[r²SCAN] Ra9Pr4W11O48 (space group P-4, No. 81) (remark: 4f moments left out): magnetic moment per atom = 0.00 μB/atom